{"compound": "alpha-cristobalite SiO₂ (101) surface carrying 4.9 × 10¹⁴ single silanols/cm²", "system": "band of the bend of OH bonded to Hf (mixed with the motion of the slab's own bonds; torsion of OH bonded to Si; one mode per cell) at the reacting site before the step Hf-O-H* + ZnEt2 → Hf-O-ZnEt* + C2H6 (earlier: HfCl4 binds at O-H and loses Cl as HCl, then H2O replaces the grafted group's Cl with OH, releasing HCl (three times)), cell area 1.6 nm²", "method": "DFT (PBEsol)", "remark": "not checked against measurements; less sure, as it couples to atoms that were held; rough, from few k-points", "IR intensity per cell summed over both in-plane directions [km/mol]": 210}
{"compound": "ZrO₂(001) (monoclinic, hydroxylated, 7.5 bridging OH/nm²)", "system": "band of the O-H stretch of OH bonded to two Zr (one mode per cell) at the reacting site after the step O-H* + MoO2Cl2 → O-MoO2Cl* + HCl, cell area 1.1 nm²", "method": "DFT (PBEsol)", "remark": "not checked against measurements; the product may have lower forms", "absolute IR intensity A per cell (E-field perpendicular to the surface) [km/mol]": 32}
{"compound": "β-Si₃N₄(0001) surface terminated with 6.0 NH₂ and 6.0 NH per nm²", "system": "band of the Si-C stretch of CH3 bonded to Si (the lower in wavenumber of 2 such; one mode per cell) at the reacting site after the step N-H* + SiMe2(NMe2)2 → N-SiMe(NMe2)2* + CH4, cell area 1.5 nm²", "method": "DFT (PBEsol)", "remark": "not checked against measurements; the product may have lower forms; rough, from few k-points", "IR intensity per cell summed over both in-plane directions [km/mol]": 63}
{"compound": "otherwise hydrogen-covered silicon (111) face", "system": "band of the bend of SiH bonded to three Si (2 modes per cell) at the reacting site after the step SiH2Cl2(g) → SiH2Cl* + Cl* (at two neighbouring top atoms (bare Si and bare Si)), cell area 1.2 nm²", "method": "rev-vdW-DF2", "remark": "not checked against measurements; the product may have lower forms", "absolute IR intensity A per cell (E-field perpendicular to the surface) [km/mol]": 0.0}
{"compound": "bare AlN(10-10)", "system": "band of the antisymmetric N-C stretch of CH3 bonded to N (mixed with the rock of CH3 bonded to N; the 3rd highest in wavenumber of 3 such; 2 modes per cell) at the reacting site after the step Hf(NMe2)4 → Hf(NMe2)3* + NMe2*, 0.9 nm² cell", "method": "DFT (PBEsol)", "remark": "not checked against measurements; the product may have lower forms", "absolute IR intensity A per cell (E-field perpendicular to the surface) [km/mol]": 0.2}
{"compound": "hydroxylated (-111) surface of monoclinic HfO₂ with 2.3 terminal OH/nm² and 2.3 bridging OH/nm²", "system": "band of the bend of OH bonded to Hf (one mode per cell) at the reacting site after the step O-H* + RuCp2 → O-Ru(C5H5)* + CpH, cell area 1.3 nm²", "method": "DFT (PBEsol)", "remark": "not checked against measurements; the product may have lower forms", "absolute IR intensity A per cell (E-field perpendicular to the surface) [km/mol]": 20}
{"compound": "Mo(110) covered by half a monolayer of O in 3-fold hollow sites with (2×1) periodicity", "system": "band of the antisymmetric C-H stretch of CH3 bonded to Si (6 modes per cell) at the reacting site after the step SiMe3(NMe2) → SiMe3* + NMe2*, cell area 1.1 nm²", "method": "r²SCAN+rVV10", "remark": "not checked against measurements; the product may have lower forms", "absolute IR intensity A per cell (E-field perpendicular to the surface) [km/mol]": 17}
{"compound": "p(2×2)-O on Ru(0001) at a quarter monolayer in hcp hollows", "system": "band of the C-C stretch of CH3 bonded to C (2 modes per cell) at the reacting site after the step ZnEt2 → ZnEt* + Et*, cell area 1.0 nm²", "method": "r²SCAN+rVV10", "remark": "not checked against measurements; the product may have lower forms", "absolute IR intensity A per cell (E-field perpendicular to the surface) [km/mol]": 0.4}
{"compound": "Rh(111) with no preadsorbed species", "system": "band of the antisymmetric Mo-O stretch of O bonded to Mo and Rh (one mode per cell) at the reacting site before the step MoO2Cl* → MoO2* + Cl* (earlier: MoO2Cl2 dissociates at its bond to Cl), cell area 1.0 nm²", "method": "rev-vdW-DF2", "remark": "not checked against measurements", "absolute IR intensity A per cell (E-field perpendicular to the surface) [km/mol]": 0.0}
{"compound": "bare Ir(111)", "system": "band of the symmetric Si-C stretch of CH3 bonded to Si (one mode per cell) at the reacting site after the step SiMe3* → SiMe2* + Me* (earlier: SiMe3(NMe2) dissociates at its bond to NMe2), 1.0 nm² cell", "method": "rev-vdW-DF2", "remark": "not checked against measurements; the product may have lower forms", "absolute IR intensity A per cell (E-field perpendicular to the surface) [km/mol]": 13}
{"compound": "(3 OH + H₂O)/GaN(0001) with one adsorbate atop every surface Ga", "system": "band of the Ga-O stretch of OH bonded to Ga (mixed with the torsion of OH bonded to Ga; 10 modes per cell), cell area 1.0 nm²", "method": "DFT (PBEsol)", "remark": "not checked against measurements; the slab has an unscreened polarization field; another conformer than in r2SCAN+rVV10; rough, from few k-points", "IR intensity per cell summed over both in-plane directions [km/mol]": 740}
{"compound": "GaAs(110), with one OH on each top Ga and one H on each top As", "system": "band of the Ga-O stretch of O bonded to Ga and Si (mixed with the Si-O stretch of O bonded to Ga and Si; one mode per cell) at the reacting site after the step O-H* + SiMe3(NMe2) → O-SiMe3* + HNMe2, 1.4 nm² cell", "method": "rev-vdW-DF2", "remark": "not checked against measurements; the product may have lower forms", "absolute IR intensity A per cell (E-field perpendicular to the surface) [km/mol]": 0.2}
{"compound": "W(110) with no preadsorbed species", "system": "band of the in-plane vibration of H bonded to three W (the lower in wavenumber of 2 such; one mode per cell) at the reacting site after the step EtSH → SEt* + H* (EtSH dissociates at a bond to H), cell area 1.1 nm²", "method": "rev-vdW-DF2", "remark": "not checked against measurements; the product may have lower forms", "absolute IR intensity A per cell (E-field perpendicular to the surface) [km/mol]": 0.1}
{"compound": "a-InGaZnO₄ (6.9 OH/nm²)", "system": "band of the skeletal bend at N bonded to two C and Si (mixed with the skeletal bend at Si bonded to two C, N and O; one mode per cell) at the reacting site before the step O-H* + O-SiMe2(NMe2)* → (O)2SiMe2* + HNMe2 (earlier: SiMe2(NMe2)2 binds at O-H and loses NMe2 as HNMe2), cell area 1.2 nm²", "method": "rev-vdW-DF2", "remark": "not checked against measurements; one small patch, and a learned potential made the glass", "absolute IR intensity A per cell (E-field perpendicular to the surface) [km/mol]": 5.5}
{"compound": "hydroxylated α-Al₂O₃(0001) surface with 15.3 bridging OH groups per nm²", "system": "band of the umbrella of CH3 bonded to C (one mode per cell) at the reacting site after the step O-SiMe3* + ZnEt2 → O-ZnEt* + SiMe3Et (earlier: SiMe3(NMe2) binds at O-H and loses NMe2 as HNMe2), cell area 1.4 nm²", "method": "rev-vdW-DF2", "remark": "not checked against measurements; the product may have lower forms", "absolute IR intensity A per cell (E-field perpendicular to the surface) [km/mol]": 1.0}